Compound	Method	Remark	Result
reaction of TiI4 with CH3OH to form Ti(CH3O)I3 and HI in the gas phase	r²SCAN-D4//ωB97X-D3(BJ)	the same calculation in ωB97M-V missed its lab check on activation energies	H(TS) − H(separated reactants) at 298 K on the singlet (S = 0) surface 13.7 kJ mol⁻¹
HCHO adsorbed on Si-terminated C54-TiSi2(111)	r²SCAN+rVV10//rev-vdW-DF2	the same calculation in rev-vdW-DF2 missed its lab check on binding energies	ΔG of adsorption at 200 °C and a pressure of 10 Pa, harmonic adsorbate model -0.40 eV; ΔG of adsorption at 300 °C and a pressure of 10 Pa, harmonic adsorbate model -0.13 eV; ΔG of adsorption at 400 °C and a pressure of 10 Pa, harmonic adsorbate model 0.13 eV